Calculated properties

When GeRuS (Pmn21) is calculated with DFT-r2SCAN, the root-mean-square displacement of sulfur atoms along a at 298 K is 0.063 Å, the u_rms(S) along b at 298 K is 0.062 Å and the root-mean-square displacement of sulfur along the c axis at 298 K is 0.058 Å.